When electrons trapped by the film itself in amorphous Al₄₀O₆₀ (avg. over sites) is calculated with HSE (remark: this method failed its lab check; a learned potential made the glass; often metastable), the transition level ε(0/−) measured from the VBM is 5.77 eV and the transition level ε(0/−) measured down from the CBM is -0.30 eV.
We ran HSE on a W_Nb center in amorphous Nb₂₈.₅₇O₇₁.₄₃ (avg. over sites) (remark: this method failed its lab check; a learned potential made the glass; the carrier often lies away from the defect) and found that its transition level ε(0/2−) measured from the VBM is 3.97 eV, its transition level ε(0/2−) measured down from the CBM is 0.34 eV, its transition level ε(+/2−) measured from the VBM is 3.94 eV and its transition level ε(+/2−) measured down from the CBM is 0.37 eV.
When a Ge_Ti center in amorphous Ti₃₃.₃₃O₆₆.₆₇ (avg. over sites) is calculated with r²SCAN (remark: the same calculation in HSE06 failed its lab check; a learned potential made the glass), the transition level ε(+/0) measured from the VBM is 0.43 eV, the transition level ε(0/−) measured from the VBM is 2.88 eV and the transition level ε(−/2−) measured from the VBM is 3.20 eV.
When a Cd_Si center in amorphous Si₄₀N₄₀O₂₀ (avg. over sites) is calculated with r²SCAN (remark: the same calculation in HSE06 failed its lab check in oxides; a learned potential made the glass), the transition level ε(0/−) measured from the VBM is 0.83 eV, the transition level ε(−/2−) measured from the VBM is 1.14 eV and the transition level ε(0/2−) measured from the VBM is 0.98 eV.